Computed values

Formula	System	Method	Remark	Result
cubic gallium monoarsenide	H interstitial (H_i)	r2SCAN meta-GGA	-	Bader charge on H for defect charge state q = +1 -0.32 e; Bader charge on H for defect charge state q = -1 -0.48 e
Cl transfer from adsorbed SiCl3 to the Mo/Si-terminated tetragonal MoSi2(110) surface to give SiCl2* and Cl*	-	rev-vdW-DF2	this method missed its lab check	activation barrier relative to the adsorbed reactant 0.05 eV
pristine ruthenium (0001) substrate	Cl atom (bonded to Ta) of intact adsorbed TaCl5, coverage 0.99 × 10¹⁴ cm⁻²	r²SCAN+rVV10	-	r(Cl-Ta) 2.36 Å; vertical offset Δz from the highest non-H atom of the pre-adsorption surface 4.5 Å
N on O's site in amorphous In-Ga-Zn oxide (In:Ga:Zn = 2:3:1)	at an O site originally bonded to Ga at 1.86 Å, Zn at 2.05 Å, In at 2.10 Å, In at 2.30 Å	r2SCAN meta-GGA	a learned potential made the glass; not checked against measurements, and a related check on crystals missed; one site in one model	(1-/1+) CTL above the VBM 0.74 eV